Simulation summary

zinc-blende ZnS, biaxially strained by -1.5% in the (001) plane; TPSS; hole mass (harmonic mean over directions) 0.393 m_e; energy relative to the unstrained cell 4.340 meV/atom; mean in-plane stress, positive in tension -1.341 GPa [observed: unstrained ZnS (zincblende, F-43m): hole mass = 0.59 m_e (300 K)]
3C-SiC, at p = 6 GPa; GFN1-xTB (tight binding); hole mass (harmonic mean over directions) 0.728 m_e [observed: SiC (3C, F-43m) at ambient pressure: hole mass = 0.45 m_e]